The Ge_{Bi} defect in trigonal BiNa3 in P-3c1, #165 (1 of 6 replaced) was studied in r2SCAN (remark: doubtful: differences from other cells or methods may come from unequal k-meshes, smearings or other settings), where its largest spin moment on one atom equals 0.384 μB.
orthorhombic GaZr3O in Cmcm, #63 was studied in PBEsol (remark: without LO-TO splitting), where its top optical phonon equals 461 cm-1.
Within r2SCAN+D3(BJ), the Re_{Nb} defect in hexagonal NbWS4 in P-6m2, #187 (1 of 4 replaced) is found to have a lattice constant a of 3.219 Å, a lattice constant c of 12.26 Å, a mean distance from the doped site to its 6 nearest neighbours of 2.396 Å and a change in volume per atom of -1.581 %.
the orthorhombic ordered Cd0.5Zn0.5O(110) surface in Cmc2_1, #36 (9.1-Å-thick slab) was studied in HSE06 (remark: doubtful: the cells may differ in a second way, such as a distortion that only some of them made, so their differences needn't come from the stated change), where its ionization energy equals 6.35 eV.